compound & symmetry & method & result \\
\hline
Hf$_3$Mn$_2$In & Cmmm & MACE-MPA-0 (machine-learned potential) & ΔE$_f$ -0.1 eV per atom \\
CaScZn4 & F-43m & PBEsol & ρ(300 K) 19 micro-ohm cm \\